Computed values

formula & space group & system & theory & remark & result \\
\hline
cubic spinel zinc gallium oxide & - & neutral gallium-site vacancy (VGa), 28-atom supercell & PBEsol & - & cell spin magnetic moment 3.001 μ_B; largest on-site spin moment 0.365 μ_B \\
ZrSi3O8 & C2 & N substituting for O (site 2 of 4), 1 in 16 & PBEsol & - & cell spin magnetic moment 1 μ_B; largest on-site spin moment 0.504 μ_B \\
ZrSSe & - & neutral Se vacancy (site 2 of 3) in a sheet, 24-atom cell & PW91 & doubtful: the moment doesn't fit the electron count, so bands are partly filled on this k-mesh & cell spin magnetic moment 0.542 μ_B; largest on-site spin moment 0.109 μ_B \\
hexagonal ordered GaTe$_{0.5}$Se$_{0.5}$ & P$\bar{6}$m2 & bismuth-on-tellurium substitution (BiTe), 1/8 substitution & vdW-DF-cx & doubtful & cell spin magnetic moment 0.425 μ_B; largest on-site spin moment 0.104 μ_B \\
tetragonal lead(II) titanate & P4mm & bismuth-on-titanium substitution (BiTi), 25% Bi doping & PBE & - & cell spin magnetic moment 0.999 μ_B; largest on-site spin moment 0.162 μ_B \\
orthorhombic zirconium(IV) silicate & Imm2 & antimony-on-zirconium substitution (SbZr), with 25% antimony and -1.5% equibiaxial strain parallel to (110) in the ordered crystal's frame & r2SCAN & - & cell spin magnetic moment 1 μ_B; largest on-site spin moment 0.225 μ_B \\
trigonal lithium indium ditelluride & P3m1 & neutral lithium-on-indium antisite defect (LiIn), 36-atom supercell & r2SCAN0 & doubtful & cell spin magnetic moment 2 μ_B; largest on-site spin moment 0.470 μ_B \\
rhombohedral Sn$_2$SO$_3$ & R$\bar{3}$m & neutral tin-site vacancy (VSn) (6-fold site), 24-atom supercell & r2SCAN & - & cell spin magnetic moment 4.002 μ_B; largest on-site spin moment 0.634 μ_B \\
monoclinic Cd$_5$S$_2$SeTe$_2$ & Cm & chlorine-on-sulfur substitution (ClS) (site 2 of 2), 1/6 substitution & PBEsol & doubtful: the moment doesn't fit the electron count, so bands are partly filled on this k-mesh & cell spin magnetic moment 0.539 μ_B; largest on-site spin moment 0.028 μ_B \\
monoclinic sodium silver indium sulfide Na$_2$AgIn$_3$S$_6$ & C2/m & phosphorus-on-sulfur substitution (PS) (site 2 of 2), 1/18 substitution & PBE & doubtful & cell spin magnetic moment 0.003 μ_B; largest on-site spin moment 0.001 μ_B \\
cubic TiNbCo$_4$ intermetallic & F$\bar{4}$3m & neutral niobium-site vacancy (VNb), 24-atom supercell & PBE & doubtful & cell spin magnetic moment 9.981 μ_B \\
MgZn2O3 & Cm & Cu substituting for Mg (site 1 of 2), 1 in 6 & PBEsol & - & cell spin magnetic moment 1 μ_B; largest on-site spin moment 0.569 μ_B \\
cubic tantalum ruthenium antimonide TaRuSb & F$\bar{4}$3m & manganese-on-ruthenium substitution (MnRu), 1/8 substitution & PBEsol & doubtful: the moment doesn't fit the electron count, so bands are partly filled on this k-mesh & cell spin magnetic moment 0.664 μ_B; largest on-site spin moment 0.530 μ_B \\
HfZr3O8 & P-4m2 & La substituting for Zr (site 1 of 2), 16.7% La & PBEsol & doubtful & cell spin magnetic moment 0.074 μ_B; largest on-site spin moment 0.006 μ_B \\
monoclinic ordered Ga$_{1.5}$Al$_{0.5}$O$_3$ & Cm & neutral aluminum-site vacancy (VAl), 40-atom supercell & PBE & - & cell spin magnetic moment 3 μ_B; largest on-site spin moment 0.480 μ_B \\
tin bismuth telluride SnBi$_2$Te$_4$ & - & iodine-on-tellurium substitution (ITe) (6-fold site) in a sheet, 6.25% I doping & WC & doubtful & cell spin magnetic moment 0.001 μ_B; largest on-site spin moment 0.000 μ_B \\
monoclinic ordered Hf$_{0.5}$Ti$_{0.5}$O$_2$ & C2 & fluorine-on-oxygen substitution (FO) (next to 1 Hf and 2 Ti), 5% F doping & PBEsol & doubtful & cell spin magnetic moment 0.121 μ_B; largest on-site spin moment 0.020 μ_B \\
tellurantimony (diantimony tritelluride) & - & neutral antimony-site vacancy (VSb), 35-atom supercell & LDA & doubtful & cell spin magnetic moment 0.000 μ_B; largest on-site spin moment 0.000 μ_B \\
Zn2InAl3O8 & Cm & Cu substituting for Zn (site 2 of 2), 1 in 4 & PBE & - & cell spin magnetic moment 1 μ_B; largest on-site spin moment 0.570 μ_B \\
monoclinic ordered In$_2$S$_{2.5}$Se$_{0.5}$ & C2 & cadmium-on-indium substitution (CdIn) (site 2 of 2), 1/16 substitution & PBE & doubtful & cell spin magnetic moment 0.000 μ_B; largest on-site spin moment 0.000 μ_B \\
trigonal ordered In$_{0.75}$Ga$_{0.25}$Se & P3m1 & phosphorus-on-selenium substitution (PSe) (site 1 of 4), 1/16 substitution & LDA & doubtful & cell spin magnetic moment 0.000 μ_B; largest on-site spin moment 0.000 μ_B \\
rhombohedral yttrium orthoscandate & R3c & neutral yttrium-site vacancy (VY), 30-atom supercell & PBEsol & - & cell spin magnetic moment 2.999 μ_B; largest on-site spin moment 0.452 μ_B \\
trigonal ordered Sn$_{0.5}$Ge$_{0.5}$ & P3m1 & manganese-on-tin substitution (MnSn) (site 3 of 4), 1/16 substitution & PBEsol & doubtful: the moment doesn't fit the electron count, so bands are partly filled on this k-mesh & cell spin magnetic moment 4.555 μ_B; largest on-site spin moment 3.521 μ_B \\
Y4Sb2S3 & P-6m2 & Ge substituting for Sb (site 1 of 2), 25% Ge & PBEsol & doubtful & cell spin magnetic moment 0.258 μ_B; largest on-site spin moment 0.052 μ_B \\